DFT results

* Ti4HfN4 (C2/m, #12), face: (1 0 1), rich: N: r2SCAN meta-GGA (101) surface energy γ for the lowest-energy termination at the nitrogen-rich limit 1.66 J m-2, Φ of the (101) surface (lowest-energy termination, N-rich limit) 3.01 eV